{"formula": "CH3 adsorbate on the mixed molybdenum/nitrogen termination of beta-Mo2N(001)", "xc": "rev-vdW-DF2", "shortest bond from adsorbate C to surface Mo [Å]": 2.26, "shortest bond from adsorbate H to surface Mo [Å]": 2.13, "longest C-H bond length within the adsorbate [Å]": 1.14}
{"formula": "CHCHC(C)O* on Mo(321)", "xc": "rev-vdW-DF2", "shortest bond from adsorbate C to surface Mo [Å]": 2.04, "shortest bond from adsorbate O to surface Mo [Å]": 2.16, "shortest bond from adsorbate H to surface Mo [Å]": 2.08, "longest C-C bond length within the adsorbate [Å]": 1.47, "C-O bond length within the adsorbate [Å]": 1.39, "longest C-H bond length within the adsorbate [Å]": 1.14}